First-principles data

Li2PbGa (P4/mmm)
functional: PBE
remark: without LO-TO splitting
highest Γ-point phonon frequency: 340 cm⁻¹